Computed values

Q: What does r²SCAN+rVV10 give for P/N co-substituted rutile TiO₂ (1 Ti-site P and 1 O-site N per 16 f.u.) (lowest-energy configuration in the search, zero-stress geometry, symmetry Cm) (remark: not checked against measurements; the rutile cell is partly reconstructed; the rutile cell can't hold a distortion that may lower it)?
A: The effective coordination number of P is 3.9, the largest displacement of P from its ideal site is 1.56 Å, the largest displacement of O from its ideal site is 0.41 Å and the largest displacement of N from its ideal site is 0.22 Å.